Simulation summary

According to RPBE, an individual Pt atom on the (110) surface of Ni has a shortest adatom–Ni bond length at the global-minimum site of 2.52 Å, a vertical adatom height in the most favourable adsorption site, referenced to the clean surface's outermost atom of 1.33 Å, a Bader partial charge at the energetically preferred site of -0.52 e and an absolute Hirshfeld spin moment of the adatom at its most stable site of 0.42 μB.